Simulation summary

Calculations on zinc-blende GaP (F-43m) with DFT-HSE06 yield a largest principal value of the lattice thermal conductivity tensor at 300 K (HSE06, phonon BTE) of 106.43 W/m·K and a HSE06 gain in phonon thermal conductivity at 300 K on removing isotope scattering of 11.2 %.

Calculations on La6WO12 (R-3) with DFT-HSE06 yield a largest principal value of the lattice thermal conductivity tensor at 300 K (HSE06, phonon BTE) of 3.35 W/m·K.

With DFT-HSE06, we obtain for NdAlO3 (R-3c) a largest principal value of the lattice thermal conductivity tensor at 300 K (HSE06, phonon BTE) of 8.61 W/m·K.

With DFT-HSE06, we obtain for Ga2GeO5 (Pnnm) a largest principal value of the lattice thermal conductivity tensor at 300 K (HSE06, phonon BTE) of 5.30 W/m·K.

Calculations on Lu3Au3Bi4 (I-43d) with DFT-HSE06 yield a largest principal value of the lattice thermal conductivity tensor at 300 K (HSE06, phonon BTE) of 0.89 W/m·K.

With DFT-HSE06, we obtain for Ca2GeO4 (Pnma) (temperature: 300) a largest principal value of the lattice thermal conductivity tensor at 300 K (HSE06, phonon BTE) of 7.45 W/m·K, an average isotopically pure lattice thermal conductivity at 300 K (BTE, HSE06) of 6.51 W/m·K, a 4ph share of the total scattering rate of heat-carrying phonons at 300 K (HSE06 phonon BTE) of 3.0 %, a phonon MFP at 50% of cumulative κ_L at 300 K from the HSE06 Boltzmann transport equation of 42.3 nm, an a-axis lattice thermal conductivity at 300 K (BTE, HSE06) of 4.67 W/m·K and a BTE-calculated LTC along the b axis at 300 K using HSE06 of 7.08 W/m·K. When Ca2GeO4 (cunyite, Pnma) is measured, the thermal conductivity is 0.03 W/(cm K) (298 K, Cr4+-doped laser crystal).

With DFT-HSE06, we obtain for Ag3SnAs7 (P21/m) a largest principal value of the lattice thermal conductivity tensor at 300 K (HSE06, phonon BTE) of 2.53 W/m·K.

With DFT-HSE06, we obtain for CaSeO3 (R-3) (temperature: 300) a largest principal value of the lattice thermal conductivity tensor at 300 K (HSE06, phonon BTE) of 2.64 W/m·K, an average isotopically pure lattice thermal conductivity at 300 K (BTE, HSE06) of 2.36 W/m·K, a 4ph share of the total scattering rate of heat-carrying phonons at 300 K (HSE06 phonon BTE) of 14.0 %, a phonon MFP at 50% of cumulative κ_L at 300 K from the HSE06 Boltzmann transport equation of 27.3 nm, an a-axis lattice thermal conductivity at 300 K (BTE, HSE06) of 2.21 W/m·K and a BTE-calculated LTC along the b axis at 300 K using HSE06 of 2.21 W/m·K.